Simulation summary

compound; symmetry; system; method; result
Br3 Ca1 Sb1 Sr2; #123; neutral calcium vacancy, 28-atom cell, from the pure elements; GGA-PBEsol; formation energy 4.11 eV
Au7 Zn1; #225; gallium substituting for zinc, 1 in 4; LDA; density of states within about 0.4 eV of the Fermi energy 0.316 states/eV per atom